Computed values

When a polar Pca2_1 HfO2(001) slab between the C faces of two TiC(111) electrodes shorted together (8 cation planes thick, rock-salt TiC strained to fit the film, single domain, polarization counted from cubic fluorite, at the interface that the polarization points away from) is calculated with r2SCAN+rVV10 (remark: not checked against measurements; an electrode reconstructed; an interface reacted), the surface density of contacts between the film's O and the electrode's C is 2.5 per nm², the minimum d(O–C) across the interface (film O, electrode C) is 1.38 Å, the mean contact distance between the film's oxygen and the electrode's carbon atoms is 1.39 Å, the surface density of contacts between the film's O and the electrode's Ti is 17.8 per nm², the minimum d(O–Ti) across the interface (film O, electrode Ti) is 2.00 Å and the mean contact distance between the film's oxygen and the electrode's titanium atoms is 2.11 Å.